First-principles data

When an isolated Al solute atom in tetragonal Y16AlSi11 (space group P-4) is calculated with r2SCAN, the dopant heat of solution ΔH_sol is 0.19 eV, the enthalpy of solution of the dopant at saturation is 0.91 eV and the volume change per dopant atom is 5.3 Å^3. We ran HSE06 on orthorhombic hafnium carbodiimide (space group Pbcn) and found that its theoretical minimum direct band gap is 4.16 eV and its theoretical band gap in the presence of spin-orbit coupling is 4.12 eV. When monoclinic Bi2SeS2 (space group P21/m) is calculated with r2SCAN+D4, the bulk modulus B is 26 GPa. When monoclinic La2FeInO6 (space group P21/c) (ion: O, by: vacancy, directions: 1) is calculated with HSE06 (on a learned potential's structures, which DFT didn't relax again where its forces were small, with any size correction from that potential's own relaxations, and in HSE06's lattice) (remark: here with no correction for the supercell's size), the O vacancy migration barrier along the lowest-energy path (HSE06) is 0.46 eV. When the hexagonal TbNiSiH2(11-24) surface (space group P63/mmc) (no spin) is calculated with r2SCAN, the vacuum work function is 4.0 eV. When tetragonal NaBaTeF (space group P4/nmm) is calculated with r2SCAN, the net magnetic moment μ is 0.0 μ_B/atom. We ran B3LYP on Zn8Be8Ge15RuN32 (space group P-4) and found that its theoretical band-gap energy is 2.4 eV. We ran the study of adsorption in the RPA (on RPBE's orbitals and structures) on the hexagonal Nb5Ge3C(10-10) surface (space group P63/mcm) (sites: 2) and found that its RPA site-preference energy of CO (top minus best other site) is 0.57 eV. We ran r2SCAN on orthorhombic Ir2Ga2Ge (space group Pbcn) and found that its rigidity modulus is 84 GPa and its tensile modulus is 219 GPa. We ran r2SCAN+rVV10 on orthorhombic Sr4SiTeSe (space group Pnma) and found that its net magnetic moment μ is 0.0 μ_B/atom. When rhombohedral Ca2AlSbO6 (space group R-3) is calculated with r2SCAN, the average volume per atom is 11 Å³/atom. When triclinic Na2LiGe3Se2S4 (space group P-1) is calculated with HSE06, the theoretical band-gap energy is 2.7 eV. When monoclinic KTa4C2N4 (space group P21/m) is calculated with r2SCAN, the rigidity modulus is 48 GPa and the tensile modulus is 125 GPa. When monoclinic CaLu2ZrS6 (space group C2/c) is calculated with r2SCAN+rVV10, the theoretical density is 4.59 g/cm³, the signed distance to the hull of all other phases (positive above) is 12 meV per atom and the cohesive energy Ec is 5.79 eV per atom. When a substitutional nitrogen impurity at the oxygen site (N_O) in rhombohedral Cu6AuGa3Al4O14 (space group R3) is calculated with the study of a defect (r2SCAN, against HSE06's band edges), the ΔEf of the defect at midgap under optimal growth conditions for its formation is 2.64 eV. We ran r2SCAN+rVV10 on TlPa3O8 (space group P63/mmc) and found that its average volume per atom is 15 Å³/atom. We ran r2SCAN on the orthorhombic Mn5GeSi2(111) surface (space group Cmcm) and found that its E_surf is 1.7 J m-2. When monoclinic RbTm5TeS7 (space group Cm) is calculated with DD-r2SCANH (remark: 4f levels left out), the bandgap difference (lowest direct − fundamental, DD-r2SCANH) is 0.04 eV. When the hexagonal Ti9GeAs8(20-21) surface (space group P-6m2) is calculated with r2SCAN+rVV10, the E_surf is 1.8 J m-2. When tetragonal V4Tc (space group I4/m) is calculated with r2SCAN, the ΔHf is -0.2 eV per atom. We ran r2SCAN on YB (space group Cmcm) and found that its average volume per atom is 18 Å³/atom. We ran r2SCAN+U on CrTi23O48 (space group Cm) and found that its rigidity modulus is 66 GPa and its tensile modulus is 178 GPa. We ran HSE06 on Mg4InSbTe4 (space group Imm2) and found that its ΔHf is -0.8 eV per atom. We ran r2SCAN+U on triclinic Ba2Sr2Ni8V7SiO32 (space group P1) (remark: the magnetic order is undecided) and found that its maximum magnetic moment on an individual atom is 1.69 Bohr magnetons, its net magnetization is 0.06 T and its ferromagnetic stabilization energy relative to the lowest competing magnetic order is -7 meV per magnetic atom.